Relaxed structures from a DFT study of the reaction O-Fe(C5H5)* + H2 → O-FeH* + CpH (co-reactant's ligand exchange; following O-H* + FeCp2 → O-Fe(C5H5)* + CpH; the grafted Fe is bonded to one O and one OH of the surface) on α-cristobalite SiO2(101) with 4.9 single silanols per nm²

They can include metastable forms and reference structures, such as a clean host or a free molecule. Learned potentials proposed many of the starting structures, and made any amorphous part.

A slab (C5FeH20O64Si32), relaxed in r2SCAN+rVV10 with the first 40 atoms held:
122
Lattice="12.8567 0 0 -2.0524 12.6918 0 0 0 25" pbc="T T F"
H 7.08 2.814 6
H 3.353 5.987 6
H -0.375 9.16 6
H 8.755 12.333 6
H 1.73 0.184 6.474
H 10.859 3.357 6.474
H 7.132 6.53 6.474
H 3.405 9.703 6.474
O 5.86 1.102 7.332
O 2.133 4.275 7.332
O 11.262 7.448 7.332
O 7.535 10.621 7.332
Si 6.589 2.542 7.355
Si 2.862 5.715 7.355
Si -0.866 8.888 7.355
Si 8.264 12.061 7.355
Si 2.254 0.295 7.843
O 9.267 0.518 7.774
Si 11.383 3.467 7.843
O 5.539 3.691 7.774
Si 7.656 6.64 7.843
O 1.812 6.864 7.774
Si 3.929 9.813 7.843
O 10.941 10.037 7.774
O 0 2.816 7.898
O 9.129 5.989 7.898
O 5.402 9.162 7.898
O 1.675 12.335 7.898
Si 5.232 0.017 8.345
O 2.383 1.84 8.29
Si 1.505 3.19 8.345
O 11.512 5.013 8.29
Si 10.634 6.363 8.345
O 7.785 8.186 8.29
Si 6.907 9.536 8.345
O 4.058 11.358 8.29
O 7.806 2.577 8.414
O 4.078 5.75 8.414
O 0.351 8.923 8.414
O 9.481 12.096 8.414
Si 9.104 1.718 8.856
O 10.406 2.674 8.865
Si 5.377 4.893 8.857
O 6.681 5.846 8.864
Si 1.65 8.068 8.857
O 2.957 9.016 8.862
Si 10.782 11.237 8.856
O -0.777 12.198 8.861
O 5.255 0.678 9.81
O 1.516 3.825 9.828
O 10.64 6.993 9.829
O 6.943 10.178 9.82
O 8.906 1.145 10.359
O 5.182 4.349 10.369
O 1.449 7.524 10.365
O 10.6 10.664 10.354
Si 4.54 0.42 11.229
O 0.006 2.199 11.243
O 5.472 8.502 11.216
Si 6.251 9.923 11.244
O 1.719 11.695 11.184
Si 0.824 3.599 11.262
O 9.169 5.344 11.261
Si 9.958 6.762 11.268
O 3.534 1.643 11.543
O 5.211 11.125 11.543
O -0.168 4.831 11.584
O 8.945 7.978 11.592
Si 9.349 1.348 11.906
Si 5.613 4.547 11.92
Si 1.896 7.765 11.908
Si 11.071 10.887 11.893
O 10.823 0.763 12.182
O 7.088 3.957 12.191
O 3.368 7.144 12.157
O -0.317 10.305 12.17
O -1.709 12.462 12.249
O 5.723 0.467 12.345
O 9.433 2.912 12.294
O 5.712 6.109 12.331
O 2.026 9.316 12.304
Si 12.375 1.145 12.383
O 1.972 3.594 12.404
Si 8.641 4.314 12.405
O 11.112 6.788 12.402
Si 4.914 7.509 12.38
O 7.393 9.966 12.388
Si 1.234 10.736 12.433
Si 3.298 2.72 12.729
Si -0.408 5.941 12.742
Si 8.726 9.109 12.737
Si 4.957 12.254 12.666
O 8.296 0.522 12.835
O 4.555 3.736 12.84
O 0.845 6.956 12.842
O 9.995 10.103 12.824
O -0.229 1.826 13.846
O 5.15 8.277 13.811
O 1.542 11.507 13.781
O 8.896 4.997 13.864
H 3.247 0.992 14.149
O 2.974 1.925 14.113
H 4.815 10.499 14.082
O 4.549 11.433 14.052
H 0.687 1.788 14.155
H 9.811 4.972 14.177
O -0.748 5.196 14.152
H 6.054 8.224 14.155
O 8.368 8.39 14.156
H -0.377 4.318 14.292
H 8.745 7.518 14.32
Fe 2.795 11.712 15.184
H 4.712 1.628 16.383
H 2.57 0.006 16.512
C 4.728 0.576 16.624
C 1.542 12.41 16.695
H 6.901 0.136 16.822
C 3.827 12.479 16.868
C 1.998 11.091 16.99
H 1.378 10.213 17.088
C 3.417 11.134 17.096
H 4.066 10.297 17.302

A slab (C5FeH20O64Si32, net moment 4 μB), relaxed in r2SCAN+rVV10 with the first 40 atoms held:
122
Lattice="12.8567 0 0 -2.0524 12.6918 0 0 0 25" pbc="T T F"
H 7.08 2.814 6
H 3.353 5.987 6
H -0.375 9.16 6
H 8.755 12.333 6
H 1.73 0.184 6.474
H 10.859 3.357 6.474
H 7.132 6.53 6.474
H 3.405 9.703 6.474
O 5.86 1.102 7.332
O 2.133 4.275 7.332
O 11.262 7.448 7.332
O 7.535 10.621 7.332
Si 6.589 2.542 7.355
Si 2.862 5.715 7.355
Si -0.866 8.888 7.355
Si 8.264 12.061 7.355
Si 2.254 0.295 7.843
O 9.267 0.518 7.774
Si 11.383 3.467 7.843
O 5.539 3.691 7.774
Si 7.656 6.64 7.843
O 1.812 6.864 7.774
Si 3.929 9.813 7.843
O 10.941 10.037 7.774
O 0 2.816 7.898
O 9.129 5.989 7.898
O 5.402 9.162 7.898
O 1.675 12.335 7.898
Si 5.232 0.017 8.345
O 2.383 1.84 8.29
Si 1.505 3.19 8.345
O 11.512 5.013 8.29
Si 10.634 6.363 8.345
O 7.785 8.186 8.29
Si 6.907 9.536 8.345
O 4.058 11.358 8.29
O 7.806 2.577 8.414
O 4.078 5.75 8.414
O 0.351 8.923 8.414
O 9.481 12.096 8.414
Si 9.106 1.719 8.853
O 10.407 2.676 8.865
Si 5.378 4.894 8.855
O 6.681 5.848 8.863
Si 1.65 8.065 8.854
O 2.954 9.019 8.862
Si 10.78 11.236 8.854
O -0.777 12.195 8.862
O 5.231 0.653 9.832
O 1.516 3.837 9.819
O 10.648 7.004 9.824
O 6.946 10.183 9.818
O 1.457 7.48 10.347
O 10.581 10.657 10.348
O 8.922 1.146 10.356
O 5.195 4.342 10.364
O 0.055 2.184 11.245
O 9.184 5.354 11.249
O 5.455 8.524 11.206
Si 6.253 9.931 11.242
Si 4.547 0.424 11.276
Si 0.833 3.605 11.256
Si 9.97 6.772 11.263
O 1.701 11.714 11.266
O 5.229 11.146 11.548
O 3.571 1.662 11.629
O -0.187 4.814 11.581
O 8.951 7.983 11.59
Si 9.39 1.363 11.893
Si 5.652 4.565 11.904
Si 1.915 7.722 11.884
Si 11.065 10.867 11.884
O 3.39 7.111 12.142
O -0.334 10.243 12.129
O 10.858 0.766 12.167
O 7.119 3.954 12.174
O 2.037 9.283 12.237
O -1.681 12.439 12.24
O 9.48 2.927 12.271
O 5.768 6.132 12.287
O 5.736 0.441 12.394
Si 12.415 1.13 12.382
O 1.994 3.644 12.381
Si 8.671 4.319 12.393
O 11.125 6.797 12.396
Si 4.929 7.508 12.365
O 7.391 9.959 12.39
Si 1.206 10.668 12.432
Si -0.406 5.933 12.736
Si 8.723 9.104 12.74
Si 5.01 12.265 12.687
O 8.33 0.558 12.828
Si 3.317 2.797 12.759
O 4.593 3.789 12.848
O 0.866 6.925 12.828
O 9.988 10.104 12.829
O -0.189 1.802 13.845
O 5.161 8.255 13.804
O 8.922 4.996 13.854
O 1.472 11.307 13.856
O -0.759 5.202 14.15
H 4.898 10.536 14.14
O 4.678 11.48 14.105
H 0.726 1.769 14.161
O 2.93 2.137 14.193
H 9.836 4.969 14.17
H 6.063 8.193 14.153
O 8.364 8.381 14.155
H -0.348 4.349 14.327
H 8.756 7.518 14.329
H 3.506 1.458 14.578
Fe 2.702 11.897 15.097
H 4.836 1.967 16.286
H 6.943 0.326 16.614
C 4.79 0.923 16.557
C 5.907 0.064 16.769
H 2.603 0.557 16.829
C 3.618 0.193 16.901
C 3.367 11.495 17.207
C 1.953 11.585 17.29
H 3.964 10.633 17.463
H 1.285 10.781 17.559

A slab (C5FeH20O64Si32, net moment 4 μB), relaxed in r2SCAN+rVV10 with the first 40 atoms held:
122
Lattice="12.8567 0 0 -2.0524 12.6918 0 0 0 25" pbc="T T F"
H 7.08 2.814 6
H 3.353 5.987 6
H -0.375 9.16 6
H 8.755 12.333 6
H 1.73 0.184 6.474
H 10.859 3.357 6.474
H 7.132 6.53 6.474
H 3.405 9.703 6.474
O 5.86 1.102 7.332
O 2.133 4.275 7.332
O 11.262 7.448 7.332
O 7.535 10.621 7.332
Si 6.589 2.542 7.355
Si 2.862 5.715 7.355
Si -0.866 8.888 7.355
Si 8.264 12.061 7.355
Si 2.254 0.294 7.843
O 9.266 0.518 7.774
Si 11.383 3.467 7.843
O 5.539 3.691 7.774
Si 7.656 6.64 7.843
O 1.812 6.864 7.774
Si 3.929 9.813 7.843
O 10.942 10.037 7.774
O 0 2.816 7.898
O 9.129 5.989 7.898
O 5.402 9.162 7.898
O 1.675 12.335 7.898
Si 5.232 0.017 8.345
O 2.383 1.84 8.29
Si 1.505 3.19 8.345
O 11.512 5.013 8.29
Si 10.634 6.363 8.345
O 7.785 8.186 8.29
Si 6.907 9.536 8.345
O 4.058 11.358 8.29
O 7.806 2.577 8.414
O 4.078 5.75 8.414
O 0.351 8.923 8.414
O 9.48 12.096 8.414
Si 9.106 1.72 8.85
O 10.407 2.676 8.864
Si 5.376 4.89 8.854
O 6.678 5.847 8.864
Si 1.651 8.067 8.86
O 2.956 9.019 8.862
Si 10.779 11.238 8.853
O -0.777 12.194 8.863
O 5.272 0.67 9.814
O 1.521 3.828 9.827
O 10.648 7.003 9.825
O 6.912 10.171 9.83
O 5.182 4.301 10.347
O 10.566 10.666 10.347
O 8.922 1.146 10.352
O 1.472 7.521 10.371
Si 4.547 0.411 11.227
O 0.028 2.2 11.25
O 9.151 5.372 11.241
O 1.721 11.687 11.162
Si 0.843 3.601 11.269
Si 9.96 6.776 11.261
O 5.454 8.526 11.275
Si 6.242 9.938 11.274
O 3.534 1.629 11.531
O -0.15 4.832 11.597
O 8.957 8 11.585
O 5.23 11.157 11.607
Si 9.385 1.382 11.885
Si 5.628 4.511 11.891
Si 1.911 7.762 11.917
Si 11.056 10.885 11.878
O -0.334 10.273 12.105
O 10.844 0.768 12.174
O 9.493 2.95 12.245
O 7.108 3.924 12.158
O 5.727 6.08 12.25
O 3.375 7.144 12.203
O -1.69 12.456 12.238
O 2.023 9.322 12.301
O 5.703 0.445 12.371
Si 12.398 1.142 12.385
O 1.997 3.591 12.405
Si 8.652 4.322 12.378
O 11.111 6.785 12.397
Si 4.934 7.476 12.408
O 7.403 9.979 12.402
Si 1.201 10.723 12.384
Si 3.314 2.702 12.727
Si -0.404 5.947 12.746
Si 8.731 9.115 12.74
Si 4.988 12.316 12.704
O 8.312 0.605 12.825
O 4.581 3.708 12.83
O 0.843 6.968 12.846
O 9.999 10.112 12.836
O 1.454 11.518 13.745
O 8.892 4.996 13.843
O -0.21 1.806 13.853
O 5.226 8.114 13.877
H 3.224 0.95 14.109
O 2.998 1.895 14.104
H 0.703 1.762 14.174
H 9.801 4.957 14.171
O -0.75 5.217 14.162
H 6.153 8.097 14.155
O 8.376 8.384 14.154
O 4.655 11.616 14.17
H -0.342 4.363 14.337
H 8.78 7.527 14.33
H 5.28 10.954 14.49
Fe 2.682 11.174 15.119
H 1.507 8.55 16.148
H 4.169 8.774 16.197
C 2.06 9.405 16.507
C 3.47 9.527 16.526
C 1.505 10.613 16.991
C 3.789 10.816 17.028
H 0.452 10.841 17.064
H 4.781 11.215 17.181
C 2.57 11.504 17.302
H 2.474 12.488 17.733

A slab (FeH16O64Si32, net moment 4 μB), relaxed in r2SCAN+rVV10 with the first 40 atoms held:
113
Lattice="12.8567 0 0 -2.0524 12.6918 0 0 0 25" pbc="T T F"
H 7.08 2.814 6
H 3.353 5.987 6
H -0.375 9.16 6
H 8.755 12.333 6
H 1.73 0.184 6.474
H 10.859 3.357 6.474
H 7.132 6.53 6.474
H 3.405 9.703 6.474
O 5.86 1.102 7.332
O 2.133 4.275 7.332
O 11.262 7.448 7.332
O 7.535 10.621 7.332
Si 6.589 2.542 7.355
Si 2.862 5.715 7.355
Si -0.866 8.888 7.355
Si 8.264 12.061 7.355
Si 2.254 0.295 7.843
O 9.267 0.518 7.774
Si 11.383 3.467 7.843
O 5.539 3.691 7.774
Si 7.656 6.64 7.843
O 1.812 6.864 7.774
Si 3.929 9.813 7.843
O 10.941 10.037 7.774
O 0 2.816 7.898
O 9.129 5.989 7.898
O 5.402 9.162 7.898
O 1.675 12.335 7.898
Si 5.232 0.017 8.345
O 2.383 1.84 8.29
Si 1.505 3.19 8.345
O 11.512 5.013 8.29
Si 10.634 6.363 8.345
O 7.785 8.186 8.29
Si 6.907 9.536 8.345
O 4.058 11.358 8.29
O 7.806 2.577 8.414
O 4.078 5.75 8.414
O 0.351 8.923 8.414
O 9.481 12.096 8.414
Si 9.107 1.721 8.847
O 10.407 2.677 8.864
Si 5.377 4.891 8.855
O 6.679 5.848 8.863
Si 1.65 8.066 8.857
O 2.955 9.019 8.862
Si 10.78 11.237 8.853
O -0.776 12.194 8.862
O 5.264 0.656 9.824
O 1.521 3.833 9.824
O 10.645 7.006 9.823
O 6.918 10.168 9.831
O 8.924 1.141 10.347
O 10.577 10.664 10.348
O 5.189 4.308 10.351
O 1.458 7.507 10.36
Si 4.547 0.402 11.242
O 0.052 2.191 11.247
O 9.156 5.376 11.243
O 1.718 11.682 11.199
Si 0.848 3.602 11.267
Si 9.963 6.78 11.263
O 5.459 8.52 11.272
Si 6.251 9.928 11.274
O 3.546 1.625 11.56
O -0.159 4.819 11.598
O 8.96 8.003 11.594
O 5.238 11.152 11.604
Si 9.407 1.384 11.872
Si 5.644 4.516 11.894
Si 1.915 7.734 11.901
Si 11.066 10.879 11.88
O -0.33 10.254 12.114
O 10.863 0.762 12.154
O 9.511 2.95 12.23
O 7.121 3.919 12.153
O 3.382 7.11 12.152
O -1.669 12.45 12.238
O 5.748 6.083 12.262
O 2.036 9.294 12.284
O 5.709 0.424 12.387
Si 12.416 1.135 12.382
O 2.009 3.608 12.396
Si 8.665 4.319 12.377
O 11.119 6.788 12.393
Si 4.93 7.468 12.4
O 7.404 9.975 12.408
Si 1.207 10.686 12.4
Si 3.321 2.722 12.735
Si -0.406 5.939 12.746
Si 5.016 12.32 12.687
O 8.334 0.607 12.817
O 4.595 3.715 12.832
O 0.855 6.944 12.839
Si 8.736 9.117 12.751
O 10 10.118 12.835
O -0.209 1.799 13.849
O 8.905 4.977 13.846
O 1.471 11.431 13.789
O 5.161 8.125 13.869
O 2.984 1.949 14.127
H 3.25 1.02 14.188
H 0.696 1.757 14.189
H 9.813 4.94 14.176
O -0.767 5.219 14.162
H 6.059 8.069 14.219
O 8.387 8.402 14.17
O 4.708 11.623 14.173
H -0.325 4.392 14.377
H 8.832 7.577 14.388
H 5.39 11.048 14.54
Fe 2.823 11.302 15.056
H 2.879 11.017 16.628

A slab (FeH16O64Si32), relaxed in r2SCAN+rVV10 with the first 40 atoms held:
113
Lattice="12.8567 0 0 -2.0524 12.6918 0 0 0 25" pbc="T T F"
H 7.08 2.814 6
H 3.353 5.987 6
H -0.375 9.16 6
H 8.755 12.333 6
H 1.73 0.184 6.474
H 10.859 3.357 6.474
H 7.132 6.53 6.474
H 3.405 9.703 6.474
O 5.86 1.102 7.332
O 2.133 4.275 7.332
O 11.262 7.448 7.332
O 7.535 10.621 7.332
Si 6.589 2.542 7.355
Si 2.862 5.715 7.355
Si -0.866 8.888 7.355
Si 8.264 12.061 7.355
Si 2.254 0.295 7.843
O 9.267 0.518 7.774
Si 11.383 3.467 7.843
O 5.539 3.691 7.774
Si 7.656 6.64 7.843
O 1.812 6.864 7.774
Si 3.929 9.813 7.843
O 10.941 10.037 7.774
O 0 2.816 7.898
O 9.129 5.989 7.898
O 5.402 9.162 7.898
O 1.675 12.335 7.898
Si 5.232 0.017 8.345
O 2.383 1.84 8.29
Si 1.505 3.19 8.345
O 11.512 5.013 8.29
Si 10.634 6.363 8.345
O 7.785 8.186 8.29
Si 6.907 9.536 8.345
O 4.058 11.358 8.29
O 7.806 2.577 8.414
O 4.078 5.75 8.414
O 0.351 8.923 8.414
O 9.481 12.096 8.414
Si 1.642 8.066 8.837
Si 9.107 1.72 8.852
O 10.408 2.676 8.863
Si 5.379 4.896 8.862
O 6.681 5.849 8.862
O 2.956 9.008 8.87
Si 10.782 11.237 8.857
O -0.775 12.196 8.861
O 5.257 0.63 9.836
O 1.539 3.831 9.824
O 10.661 7.011 9.819
O 6.937 10.143 9.836
O 1.348 7.473 10.309
O 8.927 1.151 10.352
O 5.199 4.394 10.393
O 10.613 10.661 10.357
O 0.115 2.127 11.221
O 9.201 5.351 11.226
Si 4.603 0.383 11.29
Si 0.875 3.555 11.264
Si 9.994 6.763 11.261
O 5.489 8.523 11.327
Si 6.296 9.936 11.296
O 1.749 11.67 11.284
O 3.601 1.61 11.612
O -0.166 4.742 11.604
O 8.983 7.968 11.607
O 5.289 11.163 11.583
Si 1.887 7.62 11.813
Si 9.415 1.375 11.882
Si 5.655 4.563 11.942
O 3.366 6.98 11.902
Si -1.75 10.849 11.893
O 10.886 0.763 12.123
O -0.28 10.229 12.128
O 7.137 3.982 12.175
O 2.096 9.177 12.234
O 9.514 2.943 12.253
Si 4.834 7.458 12.345
O -1.647 12.415 12.28
O 5.777 0.419 12.407
Si 12.439 1.107 12.372
O 2.032 3.583 12.395
Si 8.696 4.326 12.383
O 5.726 6.123 12.42
O 11.161 6.757 12.382
O 7.458 9.95 12.411
Si 1.264 10.618 12.44
Si -0.398 5.867 12.746
Si 5.065 12.271 12.743
O 8.363 0.604 12.835
Si 3.353 2.722 12.762
O 0.892 6.849 12.823
Si 8.776 9.08 12.774
O 10.051 10.072 12.838
O 4.615 3.733 12.858
O -0.198 1.817 13.823
O 8.948 5.016 13.837
O 4.62 8.215 13.813
O 1.747 11.033 13.89
Fe 3.11 9.656 14.13
O 4.914 11.39 14.098
H 0.691 1.738 14.196
O 3.003 2 14.176
H 9.853 4.969 14.176
O -0.757 5.154 14.163
O 8.475 8.36 14.193
H -0.392 4.277 14.327
H 8.754 7.446 14.307
H 3.437 1.166 14.389
H 5.372 8.377 14.396
H 4.477 11.691 14.901
H 3.461 9.836 15.622

A slab (FeH16O64Si32, net moment 4 μB), relaxed in r2SCAN+rVV10 with the first 40 atoms held:
113
Lattice="12.8567 0 0 -2.0524 12.6918 0 0 0 25" pbc="T T F"
H 7.08 2.814 6
H 3.353 5.987 6
H -0.375 9.16 6
H 8.755 12.333 6
H 1.73 0.184 6.474
H 10.859 3.357 6.474
H 7.132 6.53 6.474
H 3.405 9.703 6.474
O 5.86 1.102 7.332
O 2.133 4.275 7.332
O 11.262 7.448 7.332
O 7.535 10.621 7.332
Si 6.589 2.542 7.355
Si 2.862 5.715 7.355
Si -0.866 8.888 7.355
Si 8.264 12.061 7.355
Si 2.254 0.295 7.843
O 9.267 0.518 7.774
Si 11.383 3.467 7.843
O 5.539 3.691 7.774
Si 7.656 6.64 7.843
O 1.812 6.864 7.774
Si 3.929 9.813 7.843
O 10.941 10.037 7.774
O 0 2.816 7.898
O 9.129 5.989 7.898
O 5.402 9.162 7.898
O 1.675 12.335 7.898
Si 5.232 0.017 8.345
O 2.383 1.84 8.29
Si 1.505 3.19 8.345
O 11.512 5.013 8.29
Si 10.634 6.363 8.345
O 7.785 8.186 8.29
Si 6.907 9.536 8.345
O 4.058 11.358 8.29
O 7.806 2.577 8.414
O 4.078 5.75 8.414
O 0.351 8.923 8.414
O 9.481 12.096 8.414
Si 9.107 1.721 8.847
O 10.407 2.677 8.864
Si 5.377 4.891 8.855
O 6.679 5.848 8.863
Si 1.65 8.066 8.856
O 2.955 9.019 8.862
Si 10.78 11.237 8.853
O -0.776 12.195 8.862
O 5.265 0.656 9.824
O 1.522 3.833 9.824
O 10.645 7.007 9.823
O 6.916 10.168 9.831
O 8.925 1.142 10.347
O 10.578 10.664 10.349
O 5.189 4.308 10.351
O 1.455 7.505 10.358
Si 4.548 0.403 11.242
O 0.054 2.19 11.246
O 9.156 5.377 11.242
O 1.717 11.684 11.202
Si 0.849 3.603 11.268
Si 9.963 6.781 11.262
O 5.459 8.522 11.275
Si 6.251 9.929 11.276
O 3.548 1.627 11.559
O -0.159 4.819 11.599
O 8.961 8.004 11.594
O 5.239 11.154 11.606
Si 9.409 1.386 11.872
Si 5.645 4.517 11.894
Si 1.915 7.731 11.899
Si 11.067 10.879 11.88
O 3.382 7.106 12.146
O -0.329 10.255 12.117
O 10.864 0.763 12.154
O 9.513 2.952 12.228
O 7.122 3.919 12.153
O -1.668 12.45 12.239
O 5.749 6.084 12.262
O 2.037 9.291 12.28
O 5.71 0.425 12.386
Si 12.417 1.136 12.381
O 2.009 3.608 12.396
Si 8.666 4.32 12.377
O 11.12 6.788 12.393
Si 4.928 7.467 12.4
O 7.405 9.977 12.409
Si 1.209 10.684 12.4
Si 3.322 2.722 12.735
Si -0.405 5.939 12.746
Si 5.018 12.323 12.688
O 8.336 0.611 12.818
O 4.596 3.716 12.832
O 0.856 6.943 12.839
Si 8.737 9.117 12.751
O 10.001 10.119 12.836
O -0.208 1.8 13.849
O 8.906 4.978 13.845
O 1.481 11.423 13.792
O 5.149 8.121 13.871
O 2.986 1.946 14.125
H 3.251 1.017 14.184
H 0.697 1.758 14.188
H 9.815 4.943 14.174
O -0.767 5.219 14.161
H 6.045 8.073 14.227
O 8.389 8.402 14.171
O 4.716 11.631 14.177
H -0.326 4.392 14.377
H 8.829 7.573 14.384
H 5.422 11.101 14.568
Fe 2.844 11.184 15.034
H 2.953 10.713 16.56

A slab (FeH16O64Si32, net moment 4 μB), relaxed in r2SCAN+rVV10 with the first 40 atoms held:
113
Lattice="12.8567 0 0 -2.0524 12.6918 0 0 0 25" pbc="T T F"
H 7.08 2.814 6
H 3.353 5.987 6
H -0.375 9.16 6
H 8.755 12.333 6
H 1.73 0.184 6.474
H 10.859 3.357 6.474
H 7.132 6.53 6.474
H 3.405 9.703 6.474
O 5.86 1.102 7.332
O 2.133 4.275 7.332
O 11.262 7.448 7.332
O 7.535 10.621 7.332
Si 6.589 2.542 7.355
Si 2.862 5.715 7.355
Si -0.866 8.888 7.355
Si 8.264 12.061 7.355
Si 2.254 0.295 7.843
O 9.267 0.518 7.774
Si 11.383 3.467 7.843
O 5.539 3.691 7.774
Si 7.656 6.64 7.843
O 1.812 6.864 7.774
Si 3.929 9.813 7.843
O 10.941 10.037 7.774
O 0 2.816 7.898
O 9.129 5.989 7.898
O 5.402 9.162 7.898
O 1.675 12.335 7.898
Si 5.232 0.017 8.345
O 2.383 1.84 8.29
Si 1.505 3.19 8.345
O 11.512 5.013 8.29
Si 10.634 6.363 8.345
O 7.785 8.186 8.29
Si 6.907 9.536 8.345
O 4.058 11.358 8.29
O 7.806 2.577 8.414
O 4.078 5.75 8.414
O 0.351 8.923 8.414
O 9.481 12.096 8.414
Si 9.107 1.721 8.847
O 10.407 2.677 8.864
Si 5.377 4.891 8.855
O 6.679 5.848 8.863
Si 1.65 8.066 8.857
O 2.955 9.019 8.862
Si 10.78 11.237 8.853
O -0.776 12.194 8.862
O 5.265 0.657 9.823
O 1.523 3.833 9.824
O 10.646 7.007 9.823
O 6.915 10.167 9.832
O 8.925 1.142 10.347
O 10.578 10.664 10.349
O 5.189 4.307 10.351
O 1.455 7.506 10.359
Si 4.548 0.402 11.241
O 0.056 2.189 11.246
O 9.157 5.376 11.241
O 1.72 11.681 11.199
Si 0.85 3.601 11.268
Si 9.964 6.78 11.262
O 5.46 8.521 11.278
Si 6.251 9.929 11.278
O 3.546 1.624 11.559
O -0.158 4.817 11.599
O 8.962 8.003 11.593
O 5.24 11.153 11.61
Si 9.41 1.386 11.872
Si 5.645 4.515 11.893
Si 1.915 7.731 11.9
Si 11.068 10.878 11.88
O 3.382 7.105 12.146
O -0.328 10.254 12.115
O 10.865 0.763 12.153
O 9.514 2.952 12.229
O 7.123 3.918 12.151
O -1.668 12.449 12.24
O 5.749 6.082 12.261
O 2.037 9.291 12.283
O 5.71 0.425 12.385
Si 12.418 1.135 12.381
O 2.01 3.607 12.396
Si 8.666 4.32 12.376
O 11.12 6.787 12.393
Si 4.928 7.465 12.401
O 7.408 9.977 12.409
Si 1.21 10.684 12.399
Si 3.323 2.72 12.735
Si -0.405 5.938 12.747
Si 5.018 12.325 12.69
O 8.337 0.611 12.818
O 4.597 3.713 12.832
O 0.856 6.942 12.839
Si 8.738 9.115 12.751
O 10.003 10.116 12.836
O -0.207 1.8 13.849
O 8.906 4.98 13.844
O 1.478 11.429 13.788
O 5.149 8.115 13.874
O 2.987 1.945 14.126
H 3.253 1.016 14.185
H 0.698 1.757 14.189
H 9.814 4.944 14.174
O -0.767 5.218 14.162
H 6.047 8.072 14.226
O 8.391 8.399 14.17
O 4.712 11.641 14.182
H -0.327 4.389 14.376
H 8.824 7.565 14.378
H 5.421 11.127 14.586
Fe 2.832 11.238 15.046
H 2.916 10.849 16.596

A slab (FeH16O64Si32, net moment 4 μB), relaxed in r2SCAN+rVV10 with the first 40 atoms held:
113
Lattice="12.8567 0 0 -2.0524 12.6918 0 0 0 25" pbc="T T F"
H 7.08 2.814 6
H 3.353 5.987 6
H -0.375 9.16 6
H 8.755 12.333 6
H 1.73 0.184 6.474
H 10.859 3.357 6.474
H 7.132 6.53 6.474
H 3.405 9.703 6.474
O 5.86 1.102 7.332
O 2.133 4.275 7.332
O 11.262 7.448 7.332
O 7.535 10.621 7.332
Si 6.589 2.542 7.355
Si 2.862 5.715 7.355
Si -0.866 8.888 7.355
Si 8.264 12.061 7.355
Si 2.254 0.294 7.843
O 9.266 0.518 7.774
Si 11.383 3.467 7.843
O 5.539 3.691 7.774
Si 7.656 6.64 7.843
O 1.812 6.864 7.774
Si 3.929 9.813 7.843
O 10.942 10.037 7.774
O 0 2.816 7.898
O 9.129 5.989 7.898
O 5.402 9.162 7.898
O 1.675 12.335 7.898
Si 5.232 0.017 8.345
O 2.383 1.84 8.29
Si 1.505 3.19 8.345
O 11.512 5.013 8.29
Si 10.634 6.363 8.345
O 7.785 8.186 8.29
Si 6.907 9.536 8.345
O 4.058 11.358 8.29
O 7.806 2.577 8.414
O 4.078 5.75 8.414
O 0.351 8.923 8.414
O 9.48 12.096 8.414
Si 9.109 1.721 8.849
O 10.407 2.677 8.865
Si 5.378 4.894 8.855
O 6.68 5.849 8.863
Si 1.649 8.063 8.852
O 2.952 9.02 8.862
Si 10.778 11.236 8.855
O -0.776 12.193 8.862
O 5.233 0.639 9.848
O 1.513 3.837 9.818
O 10.653 7.01 9.821
O 6.943 10.182 9.82
O 8.931 1.145 10.35
O 1.46 7.457 10.336
O 10.566 10.655 10.345
O 5.197 4.337 10.361
O 9.191 5.353 11.234
O 5.459 8.511 11.204
Si 6.262 9.912 11.247
Si 4.523 0.411 11.282
O 0.073 2.171 11.251
Si 0.841 3.598 11.26
Si 9.978 6.77 11.26
O 1.67 11.706 11.251
O -0.188 4.8 11.588
O 8.956 7.976 11.591
O 5.236 11.126 11.572
O 3.58 1.655 11.675
Si 9.412 1.373 11.88
Si 5.666 4.557 11.898
Si 1.923 7.7 11.87
Si 11.057 10.853 11.879
O 3.399 7.093 12.129
O -0.348 10.204 12.101
O 10.871 0.76 12.162
O 7.134 3.941 12.151
O 2.041 9.267 12.196
O -1.671 12.422 12.238
O 9.505 2.934 12.258
O 5.788 6.124 12.277
O 5.696 0.361 12.443
Si 12.432 1.117 12.388
O 2.009 3.65 12.371
Si 8.683 4.318 12.38
O 11.132 6.791 12.392
Si 4.937 7.492 12.363
O 7.395 9.945 12.396
Si 1.188 10.633 12.402
Si -0.401 5.925 12.739
Si 8.728 9.089 12.748
Si 5.041 12.26 12.687
O 8.327 0.585 12.804
Si 3.324 2.811 12.798
O 4.613 3.789 12.85
O 0.875 6.912 12.821
O 9.986 10.096 12.833
O 8.925 4.999 13.84
O 5.162 8.234 13.803
O 1.453 11.25 13.839
O -0.18 1.78 13.852
H 0.726 1.743 14.193
O 2.928 2.207 14.241
H 9.831 4.954 14.175
O -0.759 5.212 14.158
H 6.055 8.153 14.168
O 8.37 8.364 14.16
O 4.716 11.552 14.152
H 8.765 7.504 14.339
H 4.928 10.614 14.266
H -0.305 4.394 14.383
Fe 2.744 12.282 14.638
H 3.594 1.715 14.776
H 4.649 0.842 15.659
